{"formula": "Sc3IrIn2Al3", "sg": "P-62m", "xc": "TM", "formation energy [eV/atom]": -0.6}
{"formula": "Ag2CdGeS2Te2", "sg": "C2", "xc": "HSE06", "formation energy [eV/atom]": -0.3}